DFT results

| crystal | space group | method | PBEsol ⟨F⟩ of Ge [N/m] |
|---|---|---|---|
| orthorhombic TmRuGe | No. 62 | PBEsol, harmonic | 162 |
| trigonal TbAl2Ge2 | No. 164 | PBEsol, harmonic | 141 |